First-principles data

Si(001)-(2×1) slab with the remaining surface sites passivated by hydrogen, band of the Si-Si stretch of SiH3 bonded to Si (mixed with the motion of the slab's own bonds; one mode per cell) at the reacting site after the step Si2H6(g) → Si2H5* + H* (at the two atoms of one dimer (bare Si and bare Si)), 2.4 nm² cell
functional: rev-vdW-DF2
remark: not checked against measurements; the product may have lower forms
integrated IR absorption intensity per cell, polarised along the surface normal: 0.0 km/mol

SiO2(101) (α-cristobalite, 4.9 NH2/nm²), band of the N-H stretch of weakly hydrogen-bonded NH2 bonded to Hf and Si (one mode per cell) at the reacting site after the step N-H* + Hf(NEtMe)4 → N-Hf(NEtMe)3* + HNEtMe, 1.6 nm² cell
functional: GGA-PBEsol
remark: not checked against measurements; one of several forms of this termination; the product may have lower forms; rough, from few k-points
integrated IR absorption intensity per cell, summed over both in-plane polarisations: 510 km/mol

β-Si3N4(0001) with surface densities of 6.0 nm⁻² for NH2 and 6.0 nm⁻² for NH, band of the Si-N stretch of NH2 bonded to Si (mixed with the motion of the slab's own bonds; one mode per cell) at the reacting site after the step N-H* + HfCp(NMe2)3 → N-Hf(C5H5)(NMe2)2* + HNMe2, 1.5 nm² cell
functional: r²SCAN+rVV10
remark: not checked against measurements; the product may have lower forms
integrated IR absorption intensity per cell, polarised along the surface normal: 1.0 km/mol

hydroxylated α-Al2O3(0001) slab bearing 15.3 bridging OH per square nanometer of surface, band of the bend of OH bonded to two Al (the 3rd highest in wavenumber of 4 such; 2 modes per cell) at the reacting site before the step O-H* + O-MoF5* → (O)2MoF4* + HF (earlier: MoF6 binds at O-H and loses F as HF), 1.4 nm² cell
functional: rev-vdW-DF2
remark: not checked against measurements; less sure, as it couples to atoms that were held
integrated IR absorption intensity per cell, polarised along the surface normal: 13 km/mol

OH-covered monoclinic HfO2(-111) (2.3 terminal OH nm⁻², 2.3 bridging OH nm⁻²), band of the Hf-O stretch of OH bonded to Hf (mixed with the torsion of OH bonded to Hf; one mode per cell) at the reacting site before the step OH* + CF3COOH → O2CCF3* + H2O, 1.3 nm² cell
functional: r²SCAN+rVV10
remark: not checked against measurements
integrated IR absorption intensity per cell, polarised along the surface normal: 2.7 km/mol

AlN(10-10) slab with a single H adsorbed on every top-layer N and a single NH2 on every top-layer Al, band of the bend of NH bonded to three Al (the 2nd highest in wavenumber of 4 such; one mode per cell) at the reacting site after the step N-H* + SiMe3(NMe2) → N-SiMe3* + HNMe2, 0.9 nm² cell
functional: r²SCAN+rVV10
remark: not checked against measurements; the product may have lower forms
integrated IR absorption intensity per cell, polarised along the surface normal: 0.1 km/mol